Calculated properties

| compound | space group | functional | specific surface energy [J/m^2] |
|---|---|---|---|
| RhBiTe(201) surface | P2$_{1}$3, No. 198 | r2SCAN+rVV10 | 1.2 |
| TaBi$_{3}$O$_{7}$(010) surface | Cmcm, No. 63 | r2SCAN | 0.5 |
| cristobalite-type BPO$_{4}$(112) surface | - | r2SCAN+rVV10 | 1.1 |
| PtTl$_{2}$As$_{4}$Se$_{8}$(011) surface | P-1, No. 2 | r2SCAN+rVV10 | 0.2 |